DFT results

When an unsupported (100) nanosheet comprising 8 cationic layers of t-HfO2 (P42/nmc) (hkl in the 3.6 × 3.6 × 5.2 Å cell setting, 4 H2O/37 Å² adsorbed on each face) is calculated with one-shot HSE06 on r2SCAN+rVV10 orbitals and geometries (remark: not checked against measurements; it may have no barrier to the lower form; some molecules are loosely bound and turn easily; sensitive to the arrangement of H; only metastable; the k-mesh can miss a band edge), the bulk-referenced EA on the higher-vacuum-level side of the slab is 1.72 eV and the bulk-referenced electron affinity (lower-vacuum-level side) is 1.14 eV. When a freestanding (-111)-oriented monoclinic Hf0.5Zr0.5O2 (P21/c) thin film with a thickness of 5 cation layers (alternately stacked Hf and Zr planes, NH replacing O at a coverage of 2 per 44 Å² cell on each face) is calculated with r2SCAN+rVV10 (remark: not checked against measurements; sensitive to the arrangement of H; the k-mesh can miss a band edge), the EA (bulk band edge, mean of both faces) is 1.83 eV. When a free-standing (112) film of 8 cation layers cut from tetragonal (P42/nmc) ZrO2 (indexed on a 3.6 × 3.6 × 5.2 Å cell, 2×1 cell, bare) is calculated with r2SCAN+rVV10 (remark: not checked against measurements; it may have no barrier to the lower form; only metastable; the k-mesh can miss a band edge), the EA (bulk band edge, mean of both faces) is 2.50 eV. We ran r2SCAN+rVV10 on a free-standing (101) film of 6 cation layers cut from rutile (P42/mnm) TiO2 (2×1 cell, with 2 × (O replaced by 2 F) on each face per 50 Å² cell) (remark: not checked against measurements; the k-mesh can miss a band edge) and found that its EA (bulk band edge, mean of both faces) is 5.98 eV.